Simulation summary

We ran HSE06 on boron on the aluminum site (B_{Al}) (site 2 of 3) in InAl3P4 (space group Pm) (sublattice concentration 1/12) and found that its computed maximum gap around the Fermi energy is 2.108 eV and its computed energy gap between occupied and unoccupied states is 2.108 eV.

We ran PBEsol on MgSc3Pd2(110) surface (space group P4/mmm) (t_film = 9.5 Å) and found that its workfunction is 3.64 eV.

When antimony on the silicon site (Sb_{Si}) in Mg2YSi2 (space group P2/m) (sublattice concentration 1/12) is calculated with HSE06, the electronic DOS in a window of about ±0.4 eV centered on the Fermi energy is 0.270 states/eV per atom.

We ran r2SCAN on Nb4NiP(101) surface (space group P4/mcc) (t_film = 7.7 Å) and found that its workfunction is 4.09 eV.

When Al2GaPAs2 (space group Imm2) is calculated with LDA, the mean atomic volume is 21.5 Å^3/atom.

We ran DD-r2SCANH on SrAg2TeS (space group Cmcm) and found that its computed E_gap is 1.60 eV.

When Y2AuSi2(100) surface (space group P4/mbm) (t_film = 10.2 Å) is calculated with LDA (remark: doubtful: it includes the strain energy of another functional's geometry), the surface energy σ is 1.68 J/m².

When Tc2P3(100) surface (space group C2/m) (t_film = 15.3 Å) is calculated with r2SCAN, the workfunction is 5.23 eV.